Calculations on tetragonal RbTl₄AgO₂S [P4/mmm] with PBEsol+D3(BJ) yield a density of states within about 0.4 eV of the Fermi level of 0.163 states/eV per atom.
With PBEsol, we obtain for ZrAgAl [P-62m] a volume of 18 Å³/atom.
Calculations on the Y_{Sr} defect (14-fold site) in hexagonal Ba₂Sr₃InGa₅ [P6̄m2] (on 1 of 12 sublattice sites) with r²SCAN yield a substitution energy of 0.1 eV.
With HSE06+D3(BJ), we obtain for the neutral V_{Te} defect (6-fold site) in trigonal TeAs₂ [P3̄m1] (Te-rich environment, 63 atoms per supercell) (remark: doubtful: it includes the strain energy of another functional's geometry) a formation energy of 1.7 eV.
With HISS+SOC, we obtain for HgBi2 [P-3m1] a density of states within about 0.2 eV of the Fermi level of 0.339 states/eV per atom.
With HISS, we obtain for Cu substituting for Ni in PtPdNi2Si2 [P4mm] (1 in 8) a density of states within about 0.4 eV of the Fermi level of 0.174 states/eV per atom.
Calculations on Zn6Hg2S6TeSe [Imm2] with HSE06 yield an electron effective mass of 0.15 m_e.
Calculations on the neutral V_{In} defect (next to 2 Zn) in monoclinic Sr₂ZnIn₂ [C2/m] (30 atoms per supercell, pure elements as reference) with r2SCAN+SOC (remark: doubtful: it includes the strain energy of another functional's geometry) yield a formation energy of 1.4 eV.
Calculations on a (110) slab of tetragonal Sc₅IrIn₄ [P4/mmm] (d_slab = 4.5 Å) with PBEsol (remark: doubtful) yield a density of states within about 0.2 eV of the Fermi level of 0.757 states/eV per atom.
Calculations on the neutral V_{As} defect (site 2 of 2) in orthorhombic In₂Al₂NAs₃ [Amm2] (32 atoms per supercell, pure elements as reference) with r²SCAN yield a formation energy of 1.3 eV.
Calculations on D019 WIr3 [P63/mmc] with HSE06 yield a formation energy of -0.4 eV/atom.
Calculations on the Mn_{Sn} defect in tetragonal Sr₂SnO₄ [P4₂/ncm] (on 1 of 4 sublattice sites) with r2SCAN+SOC yield a net spin moment of the cell of 3.001 μB, a largest spin moment on one atom of 2.784 μB and a largest orbital moment on one atom, in size of 0.017 μB.